First-principles data

Formula; Symmetry; System; Method; Remark; Result
CoNi4Al5; P3m1; -3.6% biaxial strain in the (0001) plane, other dimensions held; r2SCAN; -; "D(E) averaged from about 0.2 eV below to about 0.2 eV above EF 0.560 states/eV per atom; spin polarization near EF -21.24 %; largest local spin magnetic moment μ_spin 1.428 μ_B"
TiPt₂S₂Se₄; P3m1, No. 156; keeping the ZrPt₂S₂Se₄ lattice; r2SCAN+D3(BJ); -; D(E) averaged from about 0.2 eV below to about 0.2 eV above EF 0.238 states/eV per atom
MnRu₃Al₂ intermetallic; P4/mmm, No. 123; -; PBEsol; not the ground state; "D(E) averaged from about 0.2 eV below to about 0.2 eV above EF 0.644 states/eV per atom; spin polarization near EF 29.47 %; polycrystalline shear modulus in the Voigt-Reuss-Hill approximation 123.3 GPa; isotropic Young's modulus in the Voigt–Reuss–Hill (VRH) scheme 313.8 GPa; C11 351.4 GPa; C12 169.1 GPa"
niobium molybdenum telluride (Nb₂MoTe₆); C2/m, No. 12; ε_biax = +1% in the (100) plane; OFR2; doubtful; D(E) averaged from about 0.2 eV below to about 0.2 eV above EF 0.328 states/eV per atom